First-principles data

* titanium(IV) telluride (TiTe2) in I4/mmm: SCAN+rVV10 formation energy -0.3 eV per atom; vs measured: TiTe2 (P-3m1): formation enthalpy = -50.9 kcal/mol